Q: What does r2SCAN meta-GGA give for the (111) surface of Pd-Au-Bi compound Pd₂AuBi (Fm3̄m) (Bi-terminated, with Pd beneath and, on the other side, Pd-terminated, with Au beneath)?
A: The averaged surface energy E_surf is 0.90 J m-2 and the mean tensile surface stress averaged over in-plane directions is 2.3 N/m.

Q: What does r2SCAN+rVV10 with HSE06 band edges give for interstitial H in orthorhombic SiAs2 (Pbam)?
A: The (+/-) defect level above the top of the valence band is 0.76 eV and the (+/-) defect level below the bottom of the conduction band is 0.74 eV.

Q: What does r2SCAN meta-GGA give for the (100) surface of A15 Cr₃Ir (terminated by half a layer of Cr, with Cr₂Ir beneath)?
A: The sphere-integrated magnetic moment of the topmost chromium atoms is 3.32 μ_B.

Q: What does r2SCAN with HSE06 band edges give for interstitial H in Ca2VO4Cl (Pbcm)?
A: The (+/0) defect level above the top of the valence band is 3.42 eV, the (+/0) defect level below the bottom of the conduction band is 1.51 eV, the (0/-) defect level above the top of the valence band is 4.02 eV and the (0/-) defect level below the bottom of the conduction band is 0.91 eV.

Task: estimate the r2SCAN with HSE06 band edges result for a Ti interstitial (Tiᵢ) in baddeleyite-type TiO₂ (remark: further charges may be stable).
Answer: zero-phonon line for hole capture in charge state +3 2.10 eV, relaxation energy for hole capture in charge state +3 0.84 eV, peak photon energy emitted if hole capture by the +3 charge state is radiative 1.26 eV and luminescence band width at room temperature for capture of a hole by the defect with charge +3 0.62 eV

Q: What does HSE06 hybrid DFT give for a Mg–Mg defect pair (Mg_{Al}–Mg_{Al}) in alpha-Al₂O₃ (remark: another spin is within 0.1 eV)?
A: The spin magnetic moment in the +1 charge state is 3 μ_B.

Task: estimate the r2SCAN+U result for the (100) surface of HoFeO₃ (holmium iron oxide) (Pnma) (terminated by 2 O, with Ho beneath, from the bulk band edges) (remark: 4f levels left out).
Answer: electron affinity 3.60 eV

Q: What does HSE06 hybrid DFT give for H at an interstitial site (Hᵢ) in Ca₅Si₂N₆ (C2/m)?
A: The (+/-) defect level above the top of the valence band is 2.06 eV and the (+/-) defect level below the bottom of the conduction band is 1.66 eV.

Task: estimate the HSE06 hybrid DFT result for the (101̄0) surface of LiTaO₂ (lithium tantalum oxide) (P6₃/mmc) (terminated by Ta (out of TaO₂), with 2 O (out of TaO₂) and 2 Li beneath, from the bulk band edges).
Answer: electron affinity 1.49 eV

Task: estimate the r2SCAN meta-GGA result for the (120) surface of YbS₂ (ytterbium sulfide) (P1̄) (terminated by 2 S, with 5 S beneath).
Answer: work function Φ 5.53 eV

Q: What does r2SCAN+U give for the (201̄) surface of double perovskite Sr₂NiTeO₆ (C2/m) (terminated by half a layer of Ni, with SrO₂ beneath)?
A: The outward shift δz of outer Ni atoms with respect to mid-slab is -0.58 Å.

Task: estimate the r2SCAN meta-GGA result for a dilute Hf solute in L12 Ni3Pt (Pm-3m) (remark: it replaces Ni).
Answer: heat of solution ΔH_sol at the solubility limit 1.76 eV, solute misfit volume 9.3 Å³ per solute atom and magnetic moment of the solute atom -0.1 μ_B

Task: estimate the r2SCAN with HSE06 band edges result for a substitutional S impurity at the P site (S_{P}) in NaP (sodium phosphide) (P2₁2₁2₁) (site 4a at 0.15 0.18 0.12).
Answer: zero-phonon energy for electron capture at a centre of charge +1 0.91 eV, reorganization energy for electron capture by the q = +1 defect 0.94 eV, average phonon energy for electron capture in charge state +1 18 meV, Huang–Rhys factor S (lower bound, electron capture, q = +1) 53.3 and configuration-coordinate crossing-point barrier for electron capture by the +1 charge state 0.00 eV

Task: estimate the r2SCAN with HSE06 band edges result for a N interstitial (Nᵢ) in Hf₂N₂S (P3̄m1) (in the growth that favours it most).
Answer: formation energy for EF in the middle of the band gap 3.83 eV

Q: What does r2SCAN meta-GGA give for the (0001) surface of Zr₆ON (R3̄) (O-terminated, with 3 Zr beneath)?
A: The work function Φ is 3.83 eV.

Task: estimate the r2SCAN+rVV10 result for NpCl₃F (C2/m).
Answer: ΔEf -2.60 eV/atom